First-principles data

Crystal  Symmetry  Theory  Formation energy [eV/atom]
Na8Al6Si6O25  No. 195  r2SCAN meta-GGA  -2.85
Zr8ON8  No. 156  r2SCAN meta-GGA  -1.95
Sn7Ge9O24  No. 146  r2SCAN meta-GGA  -1.65
Hf3ZnC2Bi  C2/m  r2SCAN meta-GGA  -0.77